Calculated properties

Within AM05+U, YCuTe2 (P-3m1) is found to have a shear modulus (VRH average) of 26.34 GPa, an aggregate Young's modulus Y (VRH) of 68.62 GPa, an elastic tensor component C11 of 92.85 GPa, an elastic tensor component C12 of 35.10 GPa and an elastic tensor component C13 of 38.22 GPa.